Computed values

NbYO4 (space group P2/c) by DFT (PBEsol) => transverse wave speed c_T in a polycrystalline solid 3.511 km/s, Debye temperature derived from elastic moduli 510.9 K
Ga3InCo8Fe4 (space group Pm-3m) by PET-OMat-S (machine-learned potential) => transverse wave speed c_T in a polycrystalline solid 2.980 km/s, Debye temperature derived from elastic moduli 432.3 K
Tl3SbAs2Te6 (space group C2/m) by DFT (PBEsol) (remark: doubtful: it relaxed to a cell whose proportions differ from the given one's by over 8%) => transverse wave speed c_T in a polycrystalline solid 1.739 km/s, Debye temperature derived from elastic moduli 184.3 K
Mo5Ti3Ta (space group Cm) by PET-OMat-S (machine-learned potential) => transverse wave speed c_T in a polycrystalline solid 2.023 km/s, Debye temperature derived from elastic moduli 269.5 K
GaAl3Pt2Sr2Si2 (space group C2) by PET-OMat-S (machine-learned potential) => transverse wave speed c_T in a polycrystalline solid 2.586 km/s, Debye temperature derived from elastic moduli 316.2 K
MnPd4Al5 (space group P4/mmm) by DFT (PBEsol) => transverse wave speed c_T in a polycrystalline solid 2.917 km/s, Debye temperature derived from elastic moduli 407.4 K
In12Os3Fe (space group Amm2) by PET-OMat-S (machine-learned potential) => transverse wave speed c_T in a polycrystalline solid 2.321 km/s, Debye temperature derived from elastic moduli 270.9 K
NbTa2CaO8 (space group Cm) by MACE-MPA-0 (machine-learned potential) => transverse wave speed c_T in a polycrystalline solid 2.295 km/s, Debye temperature derived from elastic moduli 314.1 K
Al2InP2As (space group I-4m2) by DFT (PBEsol) => transverse wave speed c_T in a polycrystalline solid 3.228 km/s, Debye temperature derived from elastic moduli 377.7 K
SnAl4GeTe2 (space group I-4) by MACE-MPA-0 (machine-learned potential) => transverse wave speed c_T in a polycrystalline solid 2.223 km/s, Debye temperature derived from elastic moduli 241.5 K
ordered MnAl2.5Ga0.5 (space group Pnnm) by MACE-MPA-0 (machine-learned potential) => transverse wave speed c_T in a polycrystalline solid 3.658 km/s, Debye temperature derived from elastic moduli 479.1 K
In8Ir3Cu (space group Pm-3m) by PET-MAD-S 1.6 (machine-learned potential) => transverse wave speed c_T in a polycrystalline solid 1.625 km/s, Debye temperature derived from elastic moduli 196.8 K
CsRbPdH4 (space group I-4m2) by HISS => transverse wave speed c_T in a polycrystalline solid 1.300 km/s, Debye temperature derived from elastic moduli 151.7 K
BiCd2Sr4Sb3 (space group Cm) by MACE-MPA-0 (machine-learned potential) => transverse wave speed c_T in a polycrystalline solid 1.653 km/s, Debye temperature derived from elastic moduli 168.6 K
Zn2HgCdMg2Te6 (space group C2) by PET-OMat-S (machine-learned potential) => transverse wave speed c_T in a polycrystalline solid 1.701 km/s, Debye temperature derived from elastic moduli 176.0 K
Mn8P2Sb5As (space group Cm) by MACE-MPA-0 (machine-learned potential) (remark: doubtful) => transverse wave speed c_T in a polycrystalline solid 2.377 km/s, Debye temperature derived from elastic moduli 301.2 K
Rb4K4Ag4As3P (space group Cm) by PET-OMAD-S+D3(BJ) (machine-learned potential) => transverse wave speed c_T in a polycrystalline solid 1.791 km/s, Debye temperature derived from elastic moduli 196.1 K
Ag2CaSrF8 (space group I422) by SevenNet-l3i5 (machine-learned potential) => transverse wave speed c_T in a polycrystalline solid 2.312 km/s, Debye temperature derived from elastic moduli 311.3 K
AuCu3ScCa3 (space group I4/mmm) by SevenNet-0 (machine-learned potential) => transverse wave speed c_T in a polycrystalline solid 1.909 km/s, Debye temperature derived from elastic moduli 229.4 K
HgCd2PbSe4 (space group I-42m) by r2SCAN meta-GGA => transverse wave speed c_T in a polycrystalline solid 0.848 km/s, Debye temperature derived from elastic moduli 91.00 K
GaAl2Co3Mn3Ta3 (space group Imm2) by MACE-MPA-0 (machine-learned potential) => transverse wave speed c_T in a polycrystalline solid 3.017 km/s, Debye temperature derived from elastic moduli 424.9 K
Zn2Ca2Sr3Ba5 (space group Imm2) by PET-OMat-S (machine-learned potential) => transverse wave speed c_T in a polycrystalline solid 1.509 km/s, Debye temperature derived from elastic moduli 137.3 K
MnScGe (space group I4/mmm) by DFT (PBEsol) => transverse wave speed c_T in a polycrystalline solid 3.358 km/s, Debye temperature derived from elastic moduli 441.1 K
In3ZnCo8Mn4 (space group Pm-3m) by DFT (PBEsol) => transverse wave speed c_T in a polycrystalline solid 2.874 km/s, Debye temperature derived from elastic moduli 415.1 K